Calculated properties

crystal, space group, theory, remark, formation energy referenced to the Pm phases of Ge8SSe5Te2 and Sn8SSe5Te2 [meV per atom]
Sn4Ge4SSe5Te2, #6, LDA, doubtful: it includes the strain energy of another functional's geometry, 17.91